Computed values

At the dielectric-dependent r2SCAN hybrid on r2SCAN geometries level, Pt_i at the undissociated 60° dislocation core in cubic Si (silicon) (Fd-3m) (Burgers vector 1/2⟨110⟩, line along ⟨110⟩, glide plane (111), core structure: glide set, with a 5/7 ring and its core atoms paired along the line, one defect per 15.4 Å of line) (remark: the same calculation in r2SCAN missed its lab check) shows a dislocation binding energy of the defect with charge 0, positive if attractive of 1.44 eV. At the dielectric-dependent r2SCAN hybrid on r2SCAN geometries level, substitutional Cu on the Zn site at the Se-core 30° Shockley partial in cubic ZnSe (zinc selenide) (F-43m) (1/6⟨112⟩ Burgers vector, ⟨110⟩ line direction, (111) glide plane, lowest-energy core among those tried, defects 16.0 Å apart along the line) (remark: the same calculation in r2SCAN missed its lab check in Si; only the best place tried, as it's hardly bound or is repelled; the core shifts or is rebuilt, so it depends on the defects' spacing; includes the potential of a charged line, which depends on the cell) shows a segregation energy from the bulk (charge state -1) to the dislocation core (charge state +1), Fermi level at mid-gap, sign chosen so that positive means attraction of -0.08 eV. According to r2SCAN on PBEsol geometries, Sc_Au at the 1/2⟨110⟩ edge dislocation in cubic Au (gold) (Fm-3m) (1/2⟨110⟩(111) slip system, dislocation line along ⟨112⟩, one defect every 10.0 Å along the dislocation) (remark: this method missed its lab check in other metals) has a defect–dislocation interaction energy, with attraction counted as positive of 0.09 eV. At the r²SCAN level, Ga-site B at the Ga core of the 90° Lomer dislocation in cubic GaAs (gallium arsenide) (F-43m) (Burgers vector 1/2⟨110⟩, line along ⟨110⟩, glide plane (001), core structure: 5/7 ring, one defect per 16.0 Å of line) (remark: this method missed its lab check in Si; the clean dislocation would itself be charged; the crystal between the cell's cores is strongly sheared) shows a dislocation binding energy of the defect with charge 0, positive if attractive of 1.09 eV. At the r²SCAN level, an Si interstitial at the Si-terminated core of the Lomer dislocation (pure edge) in cubic SiC (silicon carbide) (F-43m) (Burgers vector 1/2⟨110⟩, line along ⟨110⟩, glide plane (001), core structure: 5/7 ring, one defect per 12.3 Å of line) (remark: this method missed its lab check in Si; an electronic state is unsure; the crystal between the cell's cores is strongly sheared) shows an E_b to the dislocation (E_b > 0 attractive), E_F − E_VBM = 0.34 eV of 5.20 eV and an E_b to the dislocation (E_b > 0 attractive), E_F − E_VBM = 1.66 eV of 7.68 eV. According to HSE06 on r2SCAN geometries, Ge on Ga's site at the threading edge (a-type) dislocation in GaN (P63mc) (Burgers vector 1/3⟨11-20⟩, line along [0001], glide plane (1-100), core structure: 8 ring, one defect per 10.4 Å of line) (remark: the same calculation in r2SCAN missed its lab check in Si; the clean core has a lower form, which was corrected for) has a dislocation binding energy of the defect with charge +1, positive if attractive of 0.53 eV. According to HSE06 on r2SCAN geometries, Fe on Al's site at the Sb core of the 30° Shockley partial in AlSb (F-43m) (Burgers vector 1/6⟨112⟩, line along ⟨110⟩, glide plane (111), core structure: glide set, with its core atoms paired along the line, one defect per 17.5 Å of line) (remark: the same calculation in r2SCAN missed its lab check in Si; includes the potential of a charged line, which depends on the cell) has a dislocation binding energy of the defect with charge -1, positive if attractive of 0.48 eV. According to HSE06 on r2SCAN geometries, interstitial Cu at the As core of the perfect 60° dislocation in AlAs (F-43m) (Burgers vector 1/2⟨110⟩, line along ⟨110⟩, glide plane (111), core structure: glide set, with a 5/7 ring and a single period, one defect per 16.1 Å of line) (remark: the same calculation in r2SCAN missed its lab check in Si; includes the potential of a charged line, which depends on the cell) has an E_b to the dislocation (E_b > 0 attractive), E_F − E_VBM = 0.65 eV of 1.14 eV and an E_b to the dislocation (E_b > 0 attractive), E_F − E_VBM = 1.65 eV of 1.32 eV. According to r²SCAN, Ni_In at the P core of the perfect 60° dislocation in cubic InP (indium phosphide) (F-43m) (Burgers vector 1/2⟨110⟩, line along ⟨110⟩, glide plane (111), core structure: glide set, with a 5/7 ring and a single period, one defect per 16.7 Å of line) (remark: this method missed its lab check in Si; includes the potential of a charged line, which depends on the cell) has an E_b to the dislocation (E_b > 0 attractive), E_F − E_VBM = 0.53 eV of 1.04 eV and an E_b to the dislocation (E_b > 0 attractive), E_F − E_VBM = 0.89 eV of 0.37 eV. According to GGA-PBEsol, Ir solute substituting for Nb at the screw dislocation with Burgers vector 1/2⟨111⟩ in cubic Nb (niobium) (Im-3m) (Burgers vector b = 1/2⟨111⟩, ξ = ⟨111⟩, linear defect density of 1 per 8.5 Å) (remark: the same calculation in r2SCAN missed its lab check in other metals; only the best place tried, as it's hardly bound or is repelled) has a defect–dislocation interaction energy, with attraction counted as positive of -0.09 eV. At the GGA-PBEsol level, V solute substituting for Ta at the screw dislocation with Burgers vector 1/2⟨111⟩ in cubic Ta (tantalum) (Im-3m) (Burgers vector b = 1/2⟨111⟩, ξ = ⟨111⟩, linear defect density of 1 per 8.5 Å) (remark: the same calculation in r2SCAN missed its lab check) shows a defect–dislocation interaction energy, with attraction counted as positive of 0.08 eV. At the HSE06 on r2SCAN geometries level, phosphorus on the antimony sublattice at the Sb-core 90° Shockley partial dislocation in cubic GaSb (gallium antimonide) (F-43m) (Burgers vector 1/6⟨112⟩, line along ⟨110⟩, glide plane (111), core structure: glide set, with the double-period reconstruction, one defect per 17.3 Å of line) (remark: the same calculation in r2SCAN missed its lab check in Si; an electronic state is unsure) shows a dislocation binding energy of the defect with charge 0, positive if attractive of 0.40 eV.